Computed values

Formula	Case	Functional	Hf-O Wiberg bond order (bond to the leaving group)	Intrinsic atomic orbital charge on the central Hf [e]	Intrinsic atomic orbital charge on the leaving O [e]
first intermediate in the aqueous cleavage of the Hf-O bond of Hf(OH)3-OY(OH)2(H2O) (a cluster model of doped or mixed HfO2) by H3PO4	3 further explicit waters, etchant at 1 mol/L, a path on which the metal first binds the new group; at this point: with the bond whole and a new group other than water on the metal	ωB97M-V/SMD//B3LYP-D4	0.48	1.72	-0.81